First-principles data

crystal & case & functional & remark & segregation energy from its most stable site in bulk Ir (negative if bound) (most stable site) [eV] \\
\hline
H at the Σ11 (113)[1-10] symmetric tilt grain boundary in fcc Ir & 1.17 solute atoms per nm² & PBEsol & the same calculation in r2SCAN missed its lab check & -0.38 \\